* hexagonal close-packed Ir, under biaxial strain of -3% in the (0001) plane, other dimensions fixed: SevenNet-0 (machine-learned potential) lowest optical phonon at the zone centre (negative if imaginary) 65.85 cm⁻¹
* TiNbVN3 (Imm2, No. 44), uniaxial [100] strain of +3%, laterally clamped: GGA-PBE calculated band gap 0.00 eV
* α-Ga2O3 (R-3c): HSE06@PBE calculated band gap 4.40 eV [measured: band gap = 5.1 eV (α, corundum)]
* PdPtNi6 (Pmm2, No. 25): PET-OMat-S (machine-learned potential) (remark: without LO-TO splitting) top optical phonon 257 cm⁻¹
* SrAl2PbO6 (Imm2, No. 44): GGA-PBE energy of formation -2.26 eV per atom
* CdZrO3 (Pm-3m, No. 221): r2SCAN meta-GGA (remark: doubtful) density of states within about 0.2 eV of the Fermi level 0.032 states/eV per atom
* PbHg2Zn2S5 (Imm2, No. 44): GGA-PBE volume 25.3 Å³ per atom
* ordered Sn1.5Ge1.5N4 (P-6, No. 174): GGA-PBEsol mean electron mass 0.16 electron masses